{"formula": "amorphous InGaZnO4 (cooled at 3 K/ps)", "case": "H atom (neighbours Zn at 1.75 Å (which has 3 O), In at 1.92 Å (5 O); nearest O at 2.75 and 2.77 Å) at an O vacancy holding one H (charge +1; as H on metal; the missing O was bonded to 3 In and 1 Zn; nearest metals Zn at 2.0 Å, In at 2.0 Å, In at 2.7 Å, In at 3.1 Å and Ga at 3.3 Å)", "xc": "r²SCAN", "remark": "such values missed their lab check, which had only other elements; a learned potential made the glass", "quadrupole coupling C_Q of ²H [MHz]": 0.059, "field-gradient asymmetry η": 0.07}
{"formula": "boron monoarsenide", "sg": "F-43m, #216", "case": "Te on As's site at the coherent twin boundary on (111), rotational twin, charge state +1", "xc": "r2SCAN (VASP)", "Bader charge of Te (on the site nearest the fault plane) [e]": 0.0, "shortest Te-B distance (on the site nearest the fault plane) [Å]": 2.225, "displacement of Te off its site (on the site nearest the fault plane) [Å]": 0.00, "Bader charge of Te (far from the fault) [e]": 0.0, "shortest Te-B distance (far from the fault) [Å]": 2.221, "displacement of Te off its site (far from the fault) [Å]": 0.00}
{"formula": "loss of one H atom from adsorbed CH3CH(CH3)OH to the Ir(111) surface, leaving CH3CH(CH3)O* and H*", "xc": "RPBE//rev-vdW-DF2", "activation barrier from the adsorbed reactant [eV]": 0.90, "energy of the transition state relative to the gas-phase reactant [eV]": 0.93}
{"formula": "single Mo adatom on the Cu(100) surface whose outermost layer is one-quarter Ta", "xc": "r2SCAN+rVV10", "remark": "not checked against measurements; a lower site may have been missed; the adatom is metastable, as it's lower once it enters or rearranges the surface; it may sink or react before it hops; the adatom is partly embedded, or the surface buckles under it; the added element's arrangement is assumed", "hopping diffusion barrier in the easiest direction [eV]": 1.152, "barrier for exchange with a surface atom [eV]": 0.276}
{"formula": "OH-terminated α-Al2O3(0001) with 15.3 bridging OH nm⁻²", "case": "band of the Mo-F stretch of F bonded to Mo (2 modes per cell) at the reacting site before the step O-MoF5* + H2O → O-MoF4(OH)* + HF (earlier: MoF6 binds at O-H and loses F as HF), computational cell 1.4 nm² in area", "xc": "GGA-PBEsol", "remark": "not checked against measurements; rough, from few k-points", "infrared intensity (per cell, summed over both in-plane directions) [km/mol]": 290}
{"formula": "freestanding Hf0.5Zr0.5O2 membrane with (001) faces and 6 cation layers, derived from the polar oIII polymorph (Pca2_1)", "case": "polar axis c, Hf and Zr in alternate planes, 1×2 cell, with 2 × (OH⁻ added on the positive face and H⁺ added on the negative face), doped with 1 Ge for Hf per 53 Å² cell, dopants in the outermost cation layer at the polarization's positive face", "xc": "PBEsol on r2SCAN+rVV10 geometries", "remark": "not checked against measurements; sensitive to the arrangement of H", "change on doping in the vacuum-level step (polarization's positive face minus polarization's negative face) [eV]": -0.04}
{"formula": "fluorinated (111) facet of bixbyite In2O3 carrying 3.4 F per square nanometre", "case": "top In atom (originally bonded to 3 O and 3 F) carrying 2 Me2amd (the surface has 2 F fewer; Me2amd = N,N'-dimethylacetamidinate), periodic surface cell, 1.78 nm² in area", "xc": "r2SCAN+rVV10", "remark": "a state may be metastable", "Bader charge of the In atom [e]": 1.90, "total Bader charge of the ligands [e]": -0.98, "outward displacement of the In atom [Å]": 0.30, "length of the In atom's shortest bond to the surface [Å]": 2.13, "number of the In atom's remaining bonds to the surface": 4}
{"formula": "Sb-substituted IrSi(011) (Si-terminated, one Si → Sb, site depth 2.7 Å)", "case": "axis convention b < a < c", "xc": "BEEF-vdW on rescaled rev-vdW-DF2 geometries", "remark": "the same calculation in rev-vdW-DF2 missed its lab check on pure metals", "substitution energy (Sb taken from gaseous SbH3 minus 3/2 H2, Si returned to solid Si) [eV]": 0.23}
{"formula": "m-HfO2 (111) slab in vacuum (P21/c, 3 cation layers)", "case": "per face and per 49 Å² cell: 4 O exchanged, each for 2 F", "xc": "r2SCAN+rVV10", "remark": "not checked against measurements", "mean cation Bader charge in cation layer 1 (counted from the surface, mean of both faces) [e]": 2.74, "mean cation Bader charge in cation layer 2 (counted from the surface, mean of both faces) [e]": 2.65}
{"formula": "pair of neutral Na and Fe atoms in vacuum", "case": "spin treatment: unrestricted, state: lowest found", "xc": "scalar-relativistic r2SCAN", "expectation value of S² (0.45 Å apart)": 0.78, "expectation value of S² (0.5 Å apart)": 0.78, "expectation value of S² (0.6 Å apart)": 0.76, "expectation value of S² (0.7 Å apart)": 0.76, "expectation value of S² (0.8 Å apart)": 0.77, "expectation value of S² (0.9 Å apart)": 0.79}
{"formula": "adsorbate-free monoclinic WO3(001) surface", "case": "ordered monolayer of the phosphonic acid C6H7O3P (R-PO(OH)2 → RPO3H* + H*, R = phenyl, H* on a surface anion), 3.69 molecules per square nanometre, with 2 in the computational cell", "xc": "r2SCAN+rVV10 on rev-vdW-DF2 geometries", "remark": "this kind of calculation missed its lab check; such changes were mostly too negative; protons moved, so the layer isn't quite the equation's product", "change in work function on coating (the step in the vacuum level, with no band bending) [eV]": -2.18}
{"formula": "non-crystalline In–Ga–Zn oxide with [In]:[Ga]:[Zn] = 2:3:1", "case": "Zn atom (bonded to 4 O; 2.14 Å from the defect) at an O vacancy (charge 0; the missing O was bonded to 2 In, 1 Ga and 1 Zn; nearest metals Ga at 1.6 Å, In at 1.7 Å, Zn at 2.1 Å, In at 2.5 Å and In at 3.5 Å)", "xc": "HSE06 on r2SCAN geometries", "remark": "such values missed their lab check; a learned potential made the glass", "quadrupole coupling C_Q of ⁶⁷Zn [MHz]": 32.2}
{"formula": "Co(0001) (clean surface)", "case": "Cl atom (in Cl3MoO; bonded to Mo, and to Co of the surface; one of 2 alike) of the adsorbed product of the step MoOCl4 → MoOCl3* + Cl*, surface coverage 1.19 nm⁻²", "xc": "r2SCAN on r2SCAN+rVV10 geometries", "remark": "the product may have lower forms", "Bader charge of Cl (ground state) [e]": -0.56, "Bader charge of Cl (with the core hole, counting its charge) [e]": -0.02, "adsorbate's gain of Bader electrons with the core hole (which overstates the charge transfer)": 0.72}
{"formula": "ZnF2 surface with (110) orientation", "case": "top Zn atom (originally bonded to 5 F) carrying 1 Me2amd (the surface has 1 F fewer; Me2amd = N,N'-dimethylacetamidinate), periodic surface cell, 1.65 nm² in area", "xc": "r2SCAN+rVV10", "Bader charge of the Zn atom [e]": 1.44, "total Bader charge of the ligands [e]": -0.46, "outward displacement of the Zn atom [Å]": 0.19, "length of the Zn atom's shortest bond to the surface [Å]": 2.06, "number of the Zn atom's remaining bonds to the surface": 5}
{"formula": "Σ3 (112) symmetric tilt grain boundary about the [1-10] axis in CsCl-type NiAl, with Ni substituting for Al", "case": "4.98 solute atoms/nm²", "xc": "PBEsol + Landauer transport", "remark": "the same calculation in r2SCAN missed its lab check on pure metals' clean boundaries; the solute changed the boundary's structure; may not be converged", "specific resistance added to the clean boundary's [fΩ m²]": 0.198, "specific resistance [fΩ m²]": 0.478, "mean electron reflection probability [%]": 33.4, "Landauer conductance per area [×10¹⁵ S/m²]": 0.6987}
{"formula": "an extra La atom in hydrogenated amorphous silicon carbide (SiC:H) with 42% H", "case": "charge +1, mean over cells", "xc": "r²SCAN", "remark": "the glass is a bond-switching model", "net spin moment (at the start of migration) [μB]": 0, "distance from La to its nearest atom (at the start of migration) [Å]": 2.17, "strain energy of the glass (at the start of migration) [eV]": 4.06}